DFT results

compound	symmetry	theory	result
La₃CuO₆	P2/m	Boltzmann equation in the hybrid HSE06	wave-like tunneling fraction of κL at room temperature from the Boltzmann transport equation with HSE06 7.19 %; κL,max/κL,min (HSE06, 300 K) 1.3; κL along the lowest-κL direction (HSE06, 300 K) 4.20 W m⁻¹ K⁻¹; mean relative phonon linewidth at room temperature (HSE06) 2.5 %; mean phonon thermal conductivity at room temperature from Boltzmann transport with the HSE06 hybrid functional 4.93 W m⁻¹ K⁻¹
zinc antimonite (ZnSb₂O₄)	P4₂/mbc	DFT-r2SCAN	ρ 5.68 g/cc; energy above the convex hull of competing phases -8 meV atom⁻¹; cohesive energy (E_coh) 4.04 eV per atom
CuTa2O6	P21/c	DFT-r2SCAN	net spin moment 0.00 μB per atom
Cu₂MoO₄	R-3	r2SCAN+U	B0 45 GPa